Simulation summary

compound & symmetry & system & method & remark & result \\
\hline
Ba2MnZn2As2O2 & I4/mmm, #139 & spins alternating (001) planes & N12 & - & density of states within about 0.4 eV of the Fermi level 0.323 states/eV per atom; largest spin moment on one atom 3.903 μB \\
BaPb2Sc4O9 & R-3m, #166 & - & WC & doubtful: it includes the strain energy of another functional's geometry & energy of formation -3.06 eV/atom \\
Heusler MnRu2Sb & - & - & OFR2 & - & energy of formation -0.12 eV/atom \\
Ta2Nb2Ru5 & Immm, #71 & - & PBEsol & - & energy of formation -0.21 eV/atom \\
SnZn3S2Se2 & Cmm2, #35 & - & PBEsol+D3(BJ) & doubtful: it relaxed to a cell whose proportions differ from the given one's by over 8% & volume 21.5 Å³/atom \\
AgCu4NiSn2 & Pm & - & SCAN & - & density of states within about 0.2 eV of the Fermi level 0.371 states/eV per atom \\
AgCu4NiAl2 & Pm & - & PBEsol & - & volume 12.5 Å³/atom \\
MnSn & C2/m, #12 & - & r2SCAN & - & mean distance from the Mn site to its first shell of neighbours 2.865 Å \\
Ti3HfO & Pm-3m, #221 & - & HSE06 & - & energy of formation -1.07 eV/atom \\
C6H12N2PdS4 & P-1, #2 & at 1.5 GPa & r2SCAN+D3(BJ) & - & hole mass (harmonic mean over directions) 2.294 m_e \\
CdBr2 & I-42d & - & PBEsol & - & mean electron mass 0.34 m_e \\
Nb5Pt3 & P-4m2, #115 & - & PET-MAD-S 1.6 (machine-learned potential) & - & shear modulus (Hill average) 53.76 GPa; Young's modulus (Hill average) 146.6 GPa; elastic constant C11 309.4 GPa; elastic constant C12 108.6 GPa; elastic constant C13 116.5 GPa; elastic constant C33 305.9 GPa \\
Lu2CN2O2 & P63/mmc & - & DD-r2SCANH & - & calculated band gap 5.97 eV \\
NbW2MoS8 & P3m1, #156 & -1.2% uniaxial strain along [1-100] & HSE12 & - & density of states within about 0.4 eV of the Fermi level 0.156 states/eV per atom \\
Ba2ScBiPb2O9 & Cmmm, #65 & on the lattice of Ba2ScBiTi2O9 & optB88-vdW & - & mean electron mass 0.43 m_e \\
oxygen & R-3m, #166 & at 1.5 GPa & rev-vdW-DF2 & doubtful & hole mass (harmonic mean over directions) 3.381 m_e \\